Simulation summary

1. monoclinic Li2 Pd1 Sb2 [P2_1/c, No. 14]: r²SCAN crystallographic density Dx 5.58 g/cm^3, E_compound − E_competing phases 28 meV atom⁻¹, cohesion energy 3.03 eV atom⁻¹
2. cubic Cs3 I1 Pt1 [Pm-3m, No. 221]: r2SCAN with spin-orbit coupling signed inversion gap at the r2SCAN level (positive if normal, negative if inverted) 0.65 eV
3. K2NiPdF6 [P4/mmm], element: Pd: r2SCAN+U (U by linear response) r2SCAN+U band gap (on-site term only, from r2SCAN linear response) 4.68 eV
4. Ti2VRh3As3 [I-4m2]: r²SCAN atomic volume 16.6 Å3/atom